Simulation summary

Ba2IrO6 (space group Fm-3m) by DFT-r2SCAN → bulk modulus 64 GPa
AsGaSZn (space group R3m), neutral point defect V_Zn by DFT-r2SCAN → change of the net moment by a vacancy 0.00 μB
Ge2Te3 (space group P-1) by DD-r2SCANH with spin-orbit coupling → excess of the least direct gap over the band gap by DD-r2SCANH 0.20 eV
O5Sc2Ti (space group Cmc21) by r2SCAN+U → volume 12.5 Å³ per atom
CrFeO6Y2 (space group P21/c) by r2SCAN+U → largest atomic moment 3.97 μB, magnetisation 0.21 T, lead of parallel spins over the best other order -42 meV per magnetic atom
Ga2NiSc (space group Cmcm) by DFT-r2SCAN → formation energy -0.69 eV per atom
Hf5N5O2 (space group C2/m), neutral point defect V_N, nitrogen-rich environment by DFT-r2SCAN → formation energy 3.92 eV
Co2Ge2Ni (space group Pmma) by DFT-PBEsol → formation energy -0.32 eV per atom
Heusler Co2HfSn (space group Fm-3m) by DFT-r2SCAN → spin polarisation of the current, negative for the minority spin 100 %, lowest plasma frequency of any direction 3.33 eV, highest plasma frequency of any direction 3.33 eV, resistivity times mean free path 27.6 10⁻¹⁶ Ω m², resistivity times mean free path, along the best axis 27.6 10⁻¹⁶ Ω m², resistivity times mean free path, along the worst axis 27.6 10⁻¹⁶ Ω m²
Sr16Y7ScTa8O48 (space group I4/m) by DFT-HSE06 → calculated band gap with spin-orbit coupling 5.29 eV
EuMnO4Sr (space group I4mm) by DFT-r2SCAN → elongation of the equilibrium shape 1, flatness of the equilibrium shape 1.13, share of the equilibrium shape on its main form of face 39 %, mean surface energy of the equilibrium shape 0.989 J/m², formation energy of a 5 nm particle -2.748 eV per atom, sphericity of the equilibrium shape 0.86
NbO4Ta (space group C2/m), neutral point defect V_O by DFT-r2SCAN → change of the net moment by a vacancy 0.00 μB
NaInSn2 (space group P212121) by r2SCAN+rVV10 → density 5.27 g/cm³, energy above competing phases 7 meV/atom, cohesive energy 2.87 eV/atom
CoDySi2 (space group Cmcm), (101) facet, ISPIN = 1 by DFT-r2SCAN → work function 4.12 eV
inverse spinel Ga2NiO4 (space group Imma), neutral point defect V_O by r2SCAN+U → change of the net moment by a vacancy 0.00 μB
AgRh2S4 (space group Fd-3m), (110) facet by DFT-r2SCAN → surface energy 0.88 J/m²
Ta3AlC2 (space group P63/mmc), (10-11) surface by DFT-r2SCAN → surface energy 2.53 J/m²
AgAlO2 (space group P63/mmc) by evGW0 from r2SCAN → least direct gap by evGW0 4.28 eV
K8Li8Pb7GeF48 (space group P312) by PBE0 → magnetic moment 0.00 μB per atom
TaVI6 (space group R3) by DFT-r2SCAN → density 5.27 g/cm³, energy above competing phases 38 meV/atom, cohesive energy 3.16 eV/atom
Y2AgSe (space group Cmcm) by r2SCAN+rVV10 → volume 24.2 Å³ per atom
Cu6NbTaTe8 (space group P-4m2) by DFT-HSE06 → calculated band gap with spin-orbit coupling 1.50 eV
BMn2O4 (space group P21/c) by r2SCAN+U → density 4.25 g/cm³, energy above competing phases -9 meV/atom
Ca4In6O13 (space group Iba2) by DFT-HSE06 → calculated least direct gap 2.10 eV, density 5.45 g/cm³, energy above competing phases 99 meV/atom